At the ωB97M-V//ωB97X-D3(BJ) level, gaseous PdCp(OH) (name: (cyclopentadienyl)(hydroxo)palladium) (remark: a ground state's spin is unsure) shows an E(singlet) − E(triplet) of 0.09 eV.
At the ωB97M(2)//PBE0-D3(BJ) level, the gas-phase reaction FeCpI(CO)2 → FeCp(CO)2 + I (remark: far from the other functionals) shows a ΔH_diss(298 K) of the bond of 247.0 kJ mol⁻¹.
According to a collision-limit estimate on ωB97M-V//PBE0-D3(BJ), the gas-phase reaction SnCl3(OPh) → SnCl3 + OPh (remark: not checked against measurements) has a log10 of the upper limit to the high-pressure-limit rate constant (s⁻¹) at 200 °C of -6.4, a log10 of the upper limit to the high-pressure-limit rate constant (s⁻¹) at 300 °C of -1.9 and a log10 of the upper limit to the high-pressure-limit rate constant (s⁻¹) at 400 °C of 1.2.
At the HSE level, a regular In-O bond near the interface of amorphous Al2O3 on cubic bixbyite (Ia3̄) In2O3(001) (0.6 Å into the bixbyite In2O3 from interface 2, total charge 0, reaction: In-O + H2O → In-OH + H-O) (remark: one path at one site in one model; the reactants have a lower arrangement; not checked against measurements) shows an activation energy of the forward reaction of 0.67 eV and a reaction energy (negative = exothermic) of 0.40 eV.
At the r²SCAN level, an In atom (bonded to 5 O and 1 H; to 6 O without the defect; 2.12 Å from the defect) at an O vacancy holding two H (charge +2; as one H on metal and a hydroxyl; the missing O was bonded to 2 In, 1 Ga and 1 Zn; nearest metals Ga at 1.9 Å, In at 2.2 Å, In at 2.6 Å, Zn at 2.6 Å and Zn at 3.5 Å) in low-density a-InGaZnO4 model with ρ = 4.75 g·cm⁻³ (remark: not checked against measurements; a learned potential made the glass; without the cell's charged background, about 0.2 eV higher per unit of positive charge; with the core hole its sign may differ) shows an initial-state ΔBE(In 1s) vs. the In mean in the defect-free film of 0.90 eV and an In 1s binding energy shift without final-state effects, relative to the same atom in the absence of the defect of 0.55 eV.
According to ωB97M-V/C-PCM//B3LYP-D4, water attack in the aqueous phase that breaks the Si–Si bond of SiHF-Si on a (100)-type edge of a ten-atom silicon cage passivated with hydrogen (3 further explicit waters, in pure water, associative path) (remark: this method missed its lab check; the change with temperature is unreliable) has a log10(k_Eyring/s⁻¹) per bond at 80 °C in pure water of -1.4 and a log10(k_Eyring/s⁻¹) per bond at 160 °C in pure water of -0.3.
According to ωB97M-V//ωB97X-D3(BJ), the gas-phase dissociation ZrCpF3⁺ → ZrF3 + Cp⁺ (remark: not checked against measurements) has a D(0 K) of 3.27 eV.
At the harmonic transition-state theory on optB88-vdW//rev-vdW-DF2 level, dissociation of cyclic CH(SiI3)CHCHCHCH* into (Cp)* + SiI3* on Si-terminated Mo3Si(110) (remark: the same calculation in rev-vdW-DF2 missed its lab check on barriers) shows a log10 k_fwd (s⁻¹) at 200 °C of 8.6, a log10 k_fwd (s⁻¹) at 300 °C of 9.3, a log10 k_fwd (s⁻¹) at 400 °C of 9.9, a log10(k_rev/s⁻¹) at 300 °C, per site at unit coverages of 3.9 and a log10 of the reaction probability per gas-surface collision at 300 °C of 0.0.
According to RPBE//rev-vdW-DF2, Si2H6* dissociation to 2 SiH3* on Mo(110) pre-covered with 8.0 O atoms/nm² (1.12 nm² cell) (remark: the layer rearranges into a higher form than its reference, and a lower one may exist; an adsorbed state may be short-lived) has an activation energy of the reverse reaction from the separately adsorbed products of 0.95 eV.
According to r²SCAN, Pt on Ni's site in B2 NiAl in Pm-3m (remark: not checked against measurements) has a trace of the relaxation volume tensor of 5.9 Å³, a dE_f/dε for biaxial strain in the (001) plane, tension positive of -47 meV/% and a ∂E_form/∂ε for [100] uniaxial loading with free lateral relaxation, tensile strain positive of -14 meV/%.
At the optB86b-vdW on r²SCAN geometries level, Ag on Ti's site in TiAlN2 in I41/amd (an ordered alloy) (remark: not checked against measurements) shows a dissolution energy of Ag with elemental bulk Ag and Ti as reference states of 6.54 eV.
At the rev-vdW-DF2 level, the reaction SiH2Cl* → SiH2* + Cl* on Si-terminated hexagonal MoSi2(10-11) (remark: this method missed its lab check; a pose with a barely broken bond is lower; the path may rise further; only an estimate, as no saddle converged) shows a transition-state energy relative to the adsorbed reactant of 0.01 eV.